DFT results

Cr5UP3 (No. 11) by r²SCAN => band centre from the Fermi level (filled shells, P 3p) -4.83 eV
C4H14Br4N2Pb (P-1) by r2SCAN+rVV10 => bulk over shear modulus 2.57, longitudinal sound speed 3.05 km/s, transverse sound speed 1.54 km/s, mean sound speed 1.73 km/s, Debye temperature 219 K, minimum lattice thermal conductivity 0.62 W/(m K)
Sn2NiSc3 (No. 62) by r²SCAN => states at the Fermi level 0.40 per eV per atom
Pb3ZrTi2O9 (Cm) by r²SCAN => electron density of states mass 3.3 m_e, effective density of conduction states at 300 K 1.5e+20 per cm³, distance to the next conduction band 0.51 eV, hole mass 0.60 m_e, hole density of states mass 1.0 m_e, effective density of valence states at 300 K 2.7e+19 per cm³
Al3Zn2Sc3 (No. 63) by r²SCAN => formation energy -0.44 eV per atom
HfZrBiP (P63mc) by r²SCAN => absorption of a small sphere in water (400 to 700 nm) 12 μm²/μm³, absorption of a small sphere in water (700 to 1350 nm) 5.6 μm²/μm³
PdBaF5 (No. 2) by HSE => calculated least direct gap 2.44 eV, calculated band gap with spin-orbit coupling 2.32 eV
C13H13FN2OS (No. 2) by r2SCAN+rVV10 => elastic constant (C24) 3.3 GPa, elastic constant (C25) -0.9 GPa, elastic constant (C26) -2.9 GPa, elastic constant (C34) -3.9 GPa, elastic constant (C35) 0.1 GPa, elastic constant (C36) -0.2 GPa
ZnCuBa2O4 (No. 123) by r2SCAN+U => nearest neighbours (Zn–O) 1.75 Å, nearest neighbours (Cu–O) 1.95 Å, nearest neighbours (Ba–O) 2.71 Å
Sn2In3IrLa3 (No. 189) by r²SCAN => interband ε2 (3 eV) 20, interband ε2 (5 eV) 7.2
RuU2C2 (No. 139) by r²SCAN => states at the Fermi level per eV per atom of its element (U 6d) 0.17, states at the Fermi level per eV per atom of its element (U 5f) 0.68, states at the Fermi level per eV per atom of its element (Ru 4d) 0.25, states at the Fermi level per eV per atom of its element (C 2p) 0.042
Sn2PdRhBa (No. 119) by r²SCAN => unscreened plasma energy of free electrons 4.51 eV, least unscreened plasma energy over polarisations 3.88 eV, lowest plasmon 11.20 eV, plasmonic quality −ε1/ε2 at 633 nm 0.07, sunlight absorbed by an opaque piece 46 %, daylight through a 10 nm film 41 %
HgMgBr4 (No. 166) by r2SCAN+rVV10 => mean electron effective mass 0.80 electron masses
RhCo2Ti5Zr2 (No. 127) by r²SCAN => resistivity times mean free path along worst axis 27.9 ×10⁻¹⁶ Ω m²
SnCs3Br7 (No. 127) by r2SCAN+rVV10 => mean Bader basin volume (Cs) 40.6 Å³, mean Bader basin volume (Sn) 14.3 Å³, mean Bader basin volume (Br) 40.7 Å³
CuPd6Zr (No. 123) by r²SCAN => permittivity at 633 nm (ε1) 10, permittivity at 633 nm (ε2) 27
Ge3Si2O25P6 (No. 163) by HSE => calculated band gap 6.62 eV
Au3Ag2 (No. 139) by r²SCAN => interband ε2 (3 eV) 7.2, interband ε2 (5 eV) 4.3
InZn8Ni4 (No. 139) by r²SCAN => formation energy -0.15 eV per atom
Ni5Ge (No. 65) by r²SCAN => electrons per atom (filled shells, Ni 3d) 8.8, band centre from the Fermi level (filled shells, Ni 3d) -2.18 eV, electrons per atom (filled shells, Ge 4s) 1.5, band centre from the Fermi level (filled shells, Ge 4s) -10.05 eV, electrons per atom (filled shells, Ge 4p) 3.1, band centre from the Fermi level (filled shells, Ge 4p) -5.06 eV
PtNaF5 (No. 15) by r²SCAN => hole mass (at 3° from the normal to the bc plane) 5.5 m_e, hole mass (along b) 9.2 m_e, hole mass (at 3° from c) 25 m_e
Pd2MgSrGe2 (No. 164) by r²SCAN => states at the Fermi level per eV per atom of its element (Sr 4d) 0.43, states at the Fermi level per eV per atom of its element (Pd 4d) 0.24, states at the Fermi level per eV per atom of its element (Ge 4s) 0.032, states at the Fermi level per eV per atom of its element (Ge 4p) 0.59
Ru3La2Ge (No. 166) by r²SCAN => states at the Fermi level 0.79 per eV per atom
In3CuTi12 (No. 123) by r²SCAN => states at the Fermi level 0.70 per eV per atom
CuNa2Br4 (No. 12) by r2SCAN+rVV10 => distance to the next valence band of its spin 0.15 eV
PaS3 (No. 11) by HSE => calculated least direct gap 1.90 eV, calculated band gap with spin-orbit coupling 1.78 eV, calculated least direct gap with spin-orbit coupling 1.82 eV
C13H14N2O6S (No. 2) by HSE => calculated least direct gap 4.40 eV, calculated band gap with spin-orbit coupling 4.35 eV
PtV8 (No. 139) by r²SCAN => volume 13.4 Å³ per atom
Ni12Ti3Zr (No. 123) by r²SCAN => interband ε2 (3 eV) 25, interband ε2 (5 eV) 6.8
SrMo(PO4)2 (P-1) by HSE => calculated band gap 2.48 eV
AmRbI6 (No. 2) by r2SCAN+rVV10 => electron density of states mass 2.9 m_e, effective density of conduction states at 300 K 1.3e+20 per cm³, distance to the next conduction band of its spin 1.15 eV, distance to the conduction bottom of the other spin 1.17 eV, hole mass 1.2 m_e, hole density of states mass 1.6 m_e
TlMgLi (No. 194) by r²SCAN => states at the Fermi level per eV per atom of its element (Tl 6s) 0.056, states at the Fermi level per eV per atom of its element (Tl 6p) 0.70